## hydroxylated α-quartz SiO₂(10-10) with 7.6 vicinal silanols nm⁻², etch step (*O)Si(OH)3 + H2O(g) → *OH + Si(OH)4(g) (H2O breaking the last Si-O back bond, with a neighbouring group of the surface as the proton's relay; once the site has reacted with 2 H2O), lateral cell size: 1.31 nm²
r2SCAN+rVV10 results
shorter of the two new O-H bond lengths in the product: 0.97 angstrom
dFS(O-H), longer of two new bonds: 0.97 angstrom